DFT results

Crystal	Symmetry	Method	Remark	ΔH_f [eV per atom]
Ag2ZnBr4	I-4	r2SCAN+SOC	-	-0.79
NiAl4Sn	P4/mmm	RPA@r2SCAN	-	-0.18
Nb2FePtSn2	I-42d	DFT (LDA)	doubtful: it includes the strain energy of another functional's geometry	-0.46
RhRu2Al3	P4/mmm	DFT-r2SCAN	-	-0.89